Simulation summary

| Crystal | Space group | Case | Theory | Remark | Distance between Ta and its nearest neighbor Ga in the +1 charge state [Å] |
|---|---|---|---|---|---|
| zinc-blende GaSb | F-43m | interstitial Ta | r2SCAN+rVV10 | this charge state isn't settled | 2.61 |